DFT results

We ran PET-MAD-S 1.6 (machine-learned potential) on the (10-10) surface of hexagonal CsZrBr3 [P63/mmc] (20.7 Å film) and found that its surface energy is 0.10 J/m2.

We ran DFT (PBEsol) on the (110) surface of L21 MnCo2Si (7.9 Å film) and found that its surface energy is 2.50 J/m2.

When the (001) surface of orthorhombic InS (3.9 Å film) is calculated with DFT (PBEsol), the surface energy is 0.19 J/m2.

When the (001) surface of CrB-type CaSi [Cmcm] (5.8 Å film) is calculated with DFT (PBEsol), the surface energy is 1.03 J/m2.

When the (110) surface of rock-salt TaC [Fm-3m] (11.0 Å film) is calculated with DFT (PBEsol), the surface energy is 3.63 J/m2. In experiments on TaC (phase not stated), the mean surface energy is 1.29 J/m² (1373 K).

When the (111) surface of L12 Fe3Pd [Pm-3m] (8.6 Å film) is calculated with EAM (force field), the surface energy is 1.44 J/m2.

When the (10-10) surface of rhombohedral CaMgS2 [R-3m] (6.7 Å film) is calculated with DFT (r2SCAN) (remark: doubtful: it includes the strain energy of another functional's geometry), the surface energy is 1.04 J/m2.

We ran PET-OMat-S (machine-learned potential) on the (010) surface of orthorhombic FeNiB [Ima2] (5.0 Å film) and found that its surface energy is 2.83 J/m2.

When the (110) surface of ZB InP (12.6 Å film) is calculated with RPBE+D3(BJ) (remark: doubtful: it includes the strain energy of another functional's geometry), the surface energy is 0.99 J/m2. When it is measured, the surface energy is 0.86 J/m² (single crystal, (110) face, indentation bend fracture).

We ran DFT (PBE) on the (100) surface of orthorhombic TiPtSi2 [Pmn21] (5.4 Å film) and found that its surface energy is 1.69 J/m2.

We ran PET-OMAD-S (machine-learned potential) on the (010) surface of monoclinic ordered GeS0.5Te0.5 [Cm] (8.1 Å film) and found that its surface energy is 0.28 J/m2.

We ran rigid-ion Morse (force field) on the (010) surface of Ca2SnO4 [Pbam] (14.5 Å film) and found that its surface energy is 1.50 J/m2.

When the (010) surface of cotunnite-type PbF2 (3.9 Å film) is calculated with DFT (LDA) (remark: doubtful: it includes the strain energy of another functional's geometry), the surface energy is 0.32 J/m2.

When the (101) surface of tetragonal RuNi [P4/mmm] (10.6 Å film) is calculated with SevenNet-0 (machine-learned potential), the surface energy is 1.87 J/m2.

When the (010) surface of CrB-type ZrNi (4.9 Å film) is calculated with MACE-MPA-0 (machine-learned potential), the surface energy is 1.39 J/m2.

We ran DFT (LDA) on the (100) surface of orthorhombic Ag2CuSn [Pmn21] (4.6 Å film) (remark: doubtful: it includes the strain energy of another functional's geometry) and found that its surface energy is 0.98 J/m2.